PET-MAD-S 1.6+D3(BJ) (machine-learned potential) predicts that a (010)-oriented surface of orthorhombic Na4TlI5 (#71) (film thickness 13.2 Å) has a surface energy of 0.17 J/m2. LDA predicts that a nanosheet of monoclinic Zr3TaSe7Te (#8) (2L) (remark: doubtful) has a work function of 5.24 eV.